Simulation summary

Crystal & Method & Remark & Result \\
\hline
single In adatom at an A step (with a square microfacet) of Pd(111) & transition-state theory on r²SCAN+rVV10 with PBEsol's prefactor & this method missed its lab check on barriers; the slab's magnetism may be an artefact; only a scale, as the barrier is under 3 kT & k_terrace per path for hopping (T = 100 °C) 8.1e+10 s⁻¹; k_terrace per path for hopping (T = 250 °C) 1.8e+11 s⁻¹; k_terrace per path for hopping (T = 400 °C) 2.9e+11 s⁻¹ \\
isolated Ru adatom at the B-type step (triangular microfacet) on Ag(111) & transition-state theory on RPBE with r²SCAN+rVV10's prefactor & the same calculation in r2SCAN+rVV10 missed its lab check on barriers; the adatom is metastable, as it's lower once it enters or rearranges the surface; only a scale, as the barrier is under 3 kT & k_terrace per path for hopping (T = 25 °C) 7.9e+11 s⁻¹; k_terrace per path for hopping (T = 100 °C) 9.2e+11 s⁻¹; k_terrace per path for hopping (T = 250 °C) 1.1e+12 s⁻¹; k_terrace per path for hopping (T = 400 °C) 1.2e+12 s⁻¹ \\
a single Ag adatom at a B step (with a triangular microfacet) of Ti(0001) & transition-state theory on r²SCAN+rVV10 with PBEsol's prefactor & this method missed its lab check on barriers; the program warned about an electronic state; only a scale, as the barrier is under 3 kT & k_terrace per path for hopping (T = 25 °C) 1e+11 s⁻¹; k_terrace per path for hopping (T = 100 °C) 1.8e+11 s⁻¹; k_terrace per path for hopping (T = 250 °C) 3.2e+11 s⁻¹; k_terrace per path for hopping (T = 400 °C) 4.5e+11 s⁻¹ \\
isolated Ti adatom at the B-type step (triangular microfacet) on Pt(111) & transition-state theory on r²SCAN+rVV10 with PBEsol's prefactor & this method missed its lab check on barriers; the adatom is metastable, as it's lower once it enters or rearranges the surface; the slab's magnetism may be an artefact & k_terrace per path for hopping (T = 25 °C) 7.3e+08 s⁻¹; k_terrace per path for hopping (T = 100 °C) 4.1e+09 s⁻¹; k_terrace per path for hopping (T = 250 °C) 2.9e+10 s⁻¹; k_terrace per path for hopping (T = 400 °C) 8.7e+10 s⁻¹ \\
isolated Zn adatom at the B-type step (triangular microfacet) on Au(111) & transition-state theory on PBEsol with r²SCAN+rVV10's prefactor & the same calculation in r2SCAN+rVV10 missed its lab check on barriers; only a scale, as the barrier is under 3 kT & k_terrace per path for hopping (T = 250 °C) 1.4e+11 s⁻¹; k_terrace per path for hopping (T = 400 °C) 2.5e+11 s⁻¹ \\
isolated Mg adatom at the B-type step (triangular microfacet) on Rh(111) & transition-state theory on r²SCAN+rVV10 with PBEsol's prefactor & this method missed its lab check on barriers; the slab's magnetism may be an artefact; only a scale, as the barrier is under 3 kT & k_terrace per path for hopping (T = 100 °C) 1.4e+11 s⁻¹; k_terrace per path for hopping (T = 250 °C) 3.3e+11 s⁻¹; k_terrace per path for hopping (T = 400 °C) 5.2e+11 s⁻¹ \\
isolated Ni adatom at the B-type step (triangular microfacet) on Zr(0001) & transition-state theory on RPBE with PBEsol's prefactor & the same calculation in r2SCAN+rVV10 missed its lab check on barriers; the adatom is metastable, as it's lower once it enters or rearranges the surface; the program warned about an electronic state; the slab's magnetism may be an artefact & k_terrace per path for hopping (T = 25 °C) 4.3e+09 s⁻¹; k_terrace per path for hopping (T = 100 °C) 1.6e+10 s⁻¹; k_terrace per path for hopping (T = 250 °C) 7.6e+10 s⁻¹ \\
isolated Ta adatom at the B-type step (triangular microfacet) on Hf(0001) & transition-state theory on r²SCAN+rVV10 with PBEsol's prefactor & this method missed its lab check on barriers; the adatom is metastable, as it's lower once it enters or rearranges the surface; the slab's magnetism may be an artefact & k_terrace per path for hopping (T = 25 °C) 4.1e+10 s⁻¹ \\
lone Sb adatom at a step of Ir(100) whose edge runs along a close-packed row & transition-state theory on PBEsol with r²SCAN+rVV10's prefactor & the same calculation in r2SCAN+rVV10 missed its lab check on barriers & k_terrace per path for hopping (T = 25 °C) 1.3e-06 s⁻¹; k_terrace per path for hopping (T = 100 °C) 0.0060 s⁻¹; k_terrace per path for hopping (T = 250 °C) 93 s⁻¹; k_terrace per path for hopping (T = 400 °C) 20000 s⁻¹ \\
a single In adatom at an A step (with a square microfacet) of Os(0001) & transition-state theory on PBEsol with r²SCAN+rVV10's prefactor & the same calculation in r2SCAN+rVV10 missed its lab check on barriers; only a scale, as the barrier is under 3 kT & k_terrace per path for hopping (T = 25 °C) 1.1e+11 s⁻¹; k_terrace per path for hopping (T = 100 °C) 1.7e+11 s⁻¹; k_terrace per path for hopping (T = 250 °C) 2.9e+11 s⁻¹; k_terrace per path for hopping (T = 400 °C) 3.9e+11 s⁻¹ \\
a single In adatom at a close-packed step of Al(100) & transition-state theory on r²SCAN+rVV10 & this method missed its lab check on barriers & k_terrace per path for hopping (T = 25 °C) 1.3e+07 s⁻¹; k_terrace per path for hopping (T = 100 °C) 1.4e+08 s⁻¹; k_terrace per path for hopping (T = 250 °C) 2.1e+09 s⁻¹; k_terrace per path for hopping (T = 400 °C) 9.3e+09 s⁻¹ \\
a single Cu adatom at a B step (with a triangular microfacet) of Zn(0001) & transition-state theory on PBEsol with r²SCAN+rVV10's prefactor & the same calculation in r2SCAN+rVV10 missed its lab check on barriers; only a scale, as the barrier is under 3 kT & k_terrace per path for hopping (T = 25 °C) 5.1e+11 s⁻¹; k_terrace per path for hopping (T = 100 °C) 7e+11 s⁻¹; k_terrace per path for hopping (T = 250 °C) 1e+12 s⁻¹; k_terrace per path for hopping (T = 400 °C) 1.2e+12 s⁻¹ \\
isolated Mn adatom at the B-type step (triangular microfacet) on Re(0001) & transition-state theory on r²SCAN+rVV10 & this method missed its lab check on barriers; only a scale, as the barrier is under 3 kT & k_terrace per path for hopping (T = 250 °C) 1.5e+11 s⁻¹; k_terrace per path for hopping (T = 400 °C) 2.6e+11 s⁻¹ \\
isolated Co adatom at the B-type step (triangular microfacet) on Ni(111) & transition-state theory on r²SCAN+rVV10 with RPBE's prefactor & this method missed its lab check on barriers; the adatom is metastable, as it's lower once it enters or rearranges the surface; only a scale, as the barrier is under 3 kT & k_terrace per path for hopping (T = 100 °C) 2.2e+11 s⁻¹; k_terrace per path for hopping (T = 250 °C) 4.5e+11 s⁻¹; k_terrace per path for hopping (T = 400 °C) 6.6e+11 s⁻¹ \\
single Ni adatom at a close-packed step of fcc Co(100) & transition-state theory on r²SCAN+rVV10 with RPBE's prefactor & this method missed its lab check on barriers & k_terrace per path for hopping (T = 25 °C) 380 s⁻¹; k_terrace per path for hopping (T = 100 °C) 37000 s⁻¹; k_terrace per path for hopping (T = 250 °C) 7e+06 s⁻¹; k_terrace per path for hopping (T = 400 °C) 1.3e+08 s⁻¹ \\
a single Pt adatom at a B step (with a triangular microfacet) of Ru(0001) & transition-state theory on r²SCAN+rVV10 with PBEsol's prefactor & this method missed its lab check on barriers; the program warned about an electronic state; the slab's magnetism may be an artefact & k_terrace per path for hopping (T = 25 °C) 2.8e+06 s⁻¹; k_terrace per path for hopping (T = 100 °C) 4.2e+07 s⁻¹; k_terrace per path for hopping (T = 250 °C) 9.1e+08 s⁻¹; k_terrace per path for hopping (T = 400 °C) 5e+09 s⁻¹ \\